DFT results

compound  symmetry  theory  result
rhombohedral Ag₂Br₆Tc  #148  r2SCAN+rVV10  total magnetic moment per atom 0.00 Bohr magnetons per atom
monoclinic Ba₂CoO₅Y  #4  r2SCAN+U  electron band mass 26.00 m_0